Simulation summary

crystal	case	method	remark	result
amorphous InGaZnO4	O atom (bonded to 2 In and 1 Ga; 2.98 Å from the defect) at an O vacancy with one H 2.6 Å away (charge -1; as H on metal; the missing O was bonded to 1 In, 1 Ga and 1 Zn; the metals nearest to the vacant site are In at 1.5 Å, Ga at 1.6 Å, Ga at 2.6 Å, Ga at 3.5 Å and Ga at 3.6 Å)	LAK on r²SCAN geometries	such values missed their lab check; a learned potential made the glass; the structure isn't a minimum in HSE06; metals trap two of the electrons, and in HSE06 such forms are almost never as stable as charge +1	quadrupole coupling C_Q of ¹⁷O 5.29 MHz
amorphous In-Zn oxide (In:Zn = 1:2)	O atom (bonded to 2 In and 1 Zn at 1.88 to 2.05 Å), defect-free, quenched sample 4	HSE06 on r²SCAN geometries	such values missed their lab check; a learned potential made the glass	quadrupole coupling C_Q of ¹⁷O 4.63 MHz
amorphous In-Ga-O with In:Ga = 1:2	O atom (bonded to 2 In and 1 Ga; 3.34 Å from the defect) at interstitial H (charge +1; as a hydroxyl; nearest metals In at 2.5 Å, In at 2.5 Å, In at 2.7 Å, Ga at 2.7 Å and Ga at 2.7 Å)	LAK on r²SCAN geometries	such values missed their lab check; a learned potential made the glass	quadrupole coupling C_Q of ¹⁷O 5.21 MHz
amorphous In-Ga-Zn oxide (In:Ga:Zn = 1:1:2)	O atom (bonded to 2 In and 2 Zn at 2.01 to 2.18 Å), defect-free, quenched sample 8	DFT-r2SCAN	such values missed their lab check; a learned potential made the glass	quadrupole coupling C_Q of ¹⁷O -4.22 MHz; field-gradient asymmetry η 0.65
amorphous In-Ga-O with In:Ga = 1:5	O atom (bonded to 1 In and 2 Ga; 3.71 Å from the defect) at interstitial H (charge +1; as a hydroxyl; nearest metals Ga at 2.4 Å, Ga at 2.5 Å, Ga at 2.6 Å, In at 2.8 Å and Ga at 2.8 Å)	DFT-r2SCAN	such values missed their lab check; a learned potential made the glass	quadrupole coupling C_Q of ¹⁷O 4.55 MHz; field-gradient asymmetry η 0.47
amorphous oxide with a metal composition of In:Ga:Zn = 1:2:1	O atom (bonded to 3 Ga; 2.45 Å from the defect) at an O vacancy (charge +2; the missing O was bonded to 1 In and 3 Ga; nearest metals In at 2.0 Å, Ga at 2.3 Å, Ga at 2.3 Å, Ga at 2.6 Å and Ga at 3.4 Å)	DFT-r2SCAN	such values missed their lab check; a learned potential made the glass; includes a lasting rearrangement of the glass	quadrupole coupling C_Q of ¹⁷O 5.72 MHz; field-gradient asymmetry η 0.50
amorphous oxide with a metal composition of In:Ga:Zn = 1:3:2	O atom (bonded to 2 Ga and 1 Zn at 1.86 to 1.99 Å), defect-free, quenched sample 6	HSE06 on r²SCAN geometries	such values missed their lab check; a learned potential made the glass	quadrupole coupling C_Q of ¹⁷O 4.87 MHz
amorphous Ga-Zn oxide (Ga:Zn = 5:1)	O atom (bonded to 2 Ga and 1 Zn; 3.30 Å from the defect) at an O vacancy holding two H (charge 0; as two H on metals; the missing O was bonded to 3 Ga; nearest metals Ga at 1.7 Å, Ga at 1.9 Å, Ga at 2.1 Å, Zn at 2.9 Å and Ga at 3.0 Å)	HSE06 on r²SCAN geometries	such values missed their lab check; a learned potential made the glass	quadrupole coupling C_Q of ¹⁷O 4.86 MHz